Computed values

Within DFT (r2SCAN), intermetallic RuAgSn$_4$ (I4/mcm) is found to have an ε$_2$^inter(0.5 eV) of 28, an ε$_2$^inter(0.75 eV) of 27, an ε$_2$^inter(1 eV) of 32, an ε$_2$^inter(1.25 eV) of 28, an ε$_2$^inter(1.5 eV) of 24 and an ε$_2$^inter(2 eV) of 27.

Within DFT (r2SCAN), intermetallic Ca$_2$Ag$_3$InSn$_4$ (P$\bar{4}$m2) is found to have an ε$_2$^inter(0.5 eV) of 28, an ε$_2$^inter(0.75 eV) of 21, an ε$_2$^inter(1 eV) of 17, an ε$_2$^inter(1.25 eV) of 19, an ε$_2$^inter(1.5 eV) of 23 and an ε$_2$^inter(2 eV) of 20.